With r²SCAN, we obtain for Nb2W3Ta4 (P-3m1) a density of states N(E) averaged over approximately E_F ± 0.2 eV of 0.901 states/eV per atom.